{"compound": "NbC", "space_group": "P-6m2", "method": "LDA", "θD from the mean sound velocity [K]": 559.6, "experimental value": "NbC (NaCl type, Fm-3m): Debye temperature 740 K (from elastic constants)"}
{"compound": "cubic ordered Rb0.75Na0.25Br", "space_group": "Pm-3m", "method": "PET-OMAD-S (machine-learned potential)", "θD from the mean sound velocity [K]": 151.8}
{"compound": "tetragonal ordered Sn0.5Si0.5O2", "space_group": "I4_1/amd", "method": "GGA-PBEsol", "θD from the mean sound velocity [K]": 614.8}
{"compound": "tetragonal ordered RbBr0.5Cl0.5", "space_group": "P4/mmm", "method": "GGA-PBE", "θD from the mean sound velocity [K]": 148.1}
{"compound": "trigonal TaNbN", "space_group": "P3m1", "method": "GGA-PBEsol", "θD from the mean sound velocity [K]": 464.4}
{"compound": "hexagonal close-packed Ti", "method": "GGA-PBEsol", "θD from the mean sound velocity [K]": 401.0, "experimental value": "Debye temperature 420 K (low-temperature value)"}
{"compound": "anti-CdCl2-type Cs2O", "system": "1.5 GPa", "method": "GGA-PBEsol", "θD from the mean sound velocity [K]": 131.7}
{"compound": "trigonal TaNbCN", "space_group": "P3m1", "method": "GGA-PBEsol", "θD from the mean sound velocity [K]": 639.8}
{"compound": "Ni3O2", "space_group": "R-3m", "method": "GGA-PBEsol", "θD from the mean sound velocity [K]": 270.6}
{"compound": "cubic Ba3Li", "space_group": "Fm-3m", "method": "PET-OMAD-S (machine-learned potential)", "θD from the mean sound velocity [K]": 88.11}
{"compound": "Si2GeSn", "space_group": "P-4m2", "system": "-1% biaxial strain in the (001) plane", "method": "GGA-PBEsol", "θD from the mean sound velocity [K]": 374.9}
{"compound": "hexagonal SiC", "space_group": "P-6m2", "method": "GGA-PBEsol", "θD from the mean sound velocity [K]": 1064, "experimental value": "SiC (3C, F-43m): Debye temperature 1200 K"}
{"compound": "Rb4IF3", "space_group": "Pm-3m", "method": "PET-OMAD-S (machine-learned potential)", "θD from the mean sound velocity [K]": 175.9}
{"compound": "orthorhombic MgSe", "space_group": "Cmc2_1", "method": "GGA-PBEsol", "θD from the mean sound velocity [K]": 238.3}
{"compound": "HgZnS2", "space_group": "P3m1", "method": "GGA-PBEsol", "θD from the mean sound velocity [K]": 226.4}
{"compound": "HfTi2B6", "space_group": "R-3m", "method": "GGA-PBE", "θD from the mean sound velocity [K]": 936.6}
{"compound": "tetragonal ordered In0.5Al0.5N", "space_group": "I-42d", "method": "GGA-PBEsol", "θD from the mean sound velocity [K]": 549.0}
{"compound": "tetragonal ordered Mg0.5Zn0.5Te", "space_group": "P-4m2", "system": "-3% (001) biaxial strain", "method": "GGA-PBEsol", "θD from the mean sound velocity [K]": 191.3}
{"compound": "cubic Ba3CdF8", "space_group": "Pm-3m", "method": "GGA-PBEsol", "θD from the mean sound velocity [K]": 264.5}
{"compound": "tetragonal ordered Ga0.5Al0.5Sb", "space_group": "P-4m2", "method": "GGA-PBEsol", "θD from the mean sound velocity [K]": 268.4}
{"compound": "BeMoO4", "space_group": "F-43m", "method": "GGA-PBEsol", "θD from the mean sound velocity [K]": 419.9}
{"compound": "rhombohedral ZrMoSi2", "space_group": "R-3m", "system": "same cell size and shape as ZrTaSi2", "method": "r²SCAN", "θD from the mean sound velocity [K]": 377.8}
{"compound": "tetragonal ordered Cd0.75Hg0.25S", "space_group": "P-4m2", "method": "GGA-PBEsol", "θD from the mean sound velocity [K]": 201.9}
{"compound": "orthorhombic NbWAl6", "space_group": "Cmmm", "method": "GGA-PBEsol", "θD from the mean sound velocity [K]": 535.9}
{"compound": "CaScSiH", "space_group": "P-6m2", "method": "GGA-PBEsol", "θD from the mean sound velocity [K]": 404.4}
{"compound": "tetragonal RuIrCuAl", "space_group": "P4mm", "method": "r²SCAN", "θD from the mean sound velocity [K]": 413.6}
{"compound": "trigonal ordered Sn0.25Si0.75", "space_group": "P3m1", "system": "-0.8% (0001) biaxial strain", "method": "GGA-PBEsol", "θD from the mean sound velocity [K]": 388.7}
{"compound": "MgGeN2", "space_group": "R-3m", "method": "GGA-PBEsol", "θD from the mean sound velocity [K]": 819.8}
{"compound": "rock-salt TiC", "method": "GGA-PBEsol", "θD from the mean sound velocity [K]": 945.0, "experimental value": "Debye temperature 940 K (from elastic constants)"}
{"compound": "rhombohedral NaTiS2", "space_group": "R-3m", "method": "GGA-PBEsol", "θD from the mean sound velocity [K]": 461.0}
{"compound": "trigonal ScInGaN3", "space_group": "P3m1", "system": "+1.5% (0001) biaxial strain", "method": "GGA-PBEsol", "θD from the mean sound velocity [K]": 550.0}
{"compound": "ZnCdSeTe", "space_group": "Pmm2", "method": "GGA-PBEsol", "θD from the mean sound velocity [K]": 200.7}